Hf2SnSiO8 (I-4m2) by MACE-MPA-0 (machine-learned potential) (remark: doubtful: the cell and its end members may not have kept one structure) → alloy formation enthalpy from the I41/amd parent compounds HfSiO4 and HfSnO4 23.45 meV atom⁻¹